1. Al5Au4Zn3 (#111), neutral Au_Zn (next to 2 Al, 4 Au and 4 Zn), 24-atom cell: r²SCAN near-Fermi-level density of states (DOS, window half-width ≈ 0.4 eV) 0.321 states/eV per atom